## Mo5W4Al [P4/mmm, tetragonal]
HSE06 results
remark: without LO-TO splitting
highest-frequency Γ mode without LO–TO splitting: 317 1/cm

## HfC12 [Fm-3m, cubic]
PET-OMAD-S (machine-learned potential) results
remark: without LO-TO splitting
highest-frequency Γ mode without LO–TO splitting: 1001 1/cm